First-principles data

Q: What does PBEsol on rescaled r²SCAN geometries give for a freestanding [111]-oriented nanowire, 0.81 nm in diameter, of Ir in Fm-3m, cubic (24 atoms per repeat, 300 K, current along the wire) (remark: not checked against measurements; functionals differ widely on its moments; the k-mesh may miscount a channel)?
A: The ballistic conductance at E − EF = -0.2 eV is 5.26 G₀, the ballistic conductance at E − EF = -0.1 eV is 4.61 G₀, the ballistic conductance at E − EF = +0.1 eV is 3.68 G₀ and the ballistic conductance at E − EF = +0.2 eV is 3.46 G₀.